{"formula": "interstitial O atom in the vicinity of the SiO2/Si3N4 interface", "case": "amorphous SiO2 layer, 0.5 Å away from interface 2, bonded to 2 silicon atom(s) when the charge is +2 and 2 when it is -2", "xc": "HSE06 hybrid DFT", "remark": "one site in one model; shallow levels aren't counted; includes a wider rearrangement of the stack; the defect moves or rebonds away from this site; its depth differs with its charge", "stable charge state at the a-Si3N4 VBM [e]": 2, "most stable charge state when EF lies at the CBM of a-Si3N4 [e]": -2}